DFT results

VSSe, sheet, +1% biaxial strain in its plane | hybrid DFT (HSE06) (remark: doubtful) | electron affinity 5.89 eV
WMoS2Te2, two-dimensional crystal, biaxially strained in plane by +2% | SCAN | electron affinity 4.20 eV